trigonal Bi₂Te [P-3m1] by r²SCAN+D4 => density 8.53 g/cm³, energy above competing phases 6 meV/atom, states at Fermi level 0.04 per eV per atom
monoclinic MnOsGe [C2/m] by r²SCAN+DMFT at 600 K with a fixed double counting => resistivity's change with a tenth of the assumed scattering rate 6 %, paramagnet's power factor at 600 K by DMFT 0.0 μW/(cm K²), electrons' thermal conductivity at 600 K by DMFT 11.39 W/(m K)
perovskite LaScO₃ by r²SCAN+rVV10 => shear modulus 88 GPa, Young's modulus 225 GPa
tetragonal Ba₄Hf₃O₁₀ [I4/mmm] by DD-RSH-CAM with spin-orbit coupling => theoretical excess of the least direct gap over the band gap by DD-RSH-CAM 0.12 eV